| compound | space group | experimental value | functional | calculated band gap Eg [eV] |
|---|---|---|---|---|
| NH4Cl (ammonium chloride) | P-43m | - | revTPSS | 5.3 |
| rock-salt BaSe | Fm-3m | band gap 3.42 eV (NaCl type, single crystal, 2 K, indirect, X conduction band to Gamma valence band) | rVV10 | 1.9 |